Computed values

* a-HfO2 with a surface OH coverage of 6.7 per nm², reaction MoCp2H2 → MoH(C5H5)2* + H* (MoCp2H2 = bis(cyclopentadienyl)dihydridomolybdenum), lateral cell area: 1.19 nm²: rev-vdW-DF2//r2SCAN+rVV10 (remark: not checked against measurements; one patch of a glass that a learned potential made) ΔE_rxn (separated reactants → adsorbed products) 0.42 eV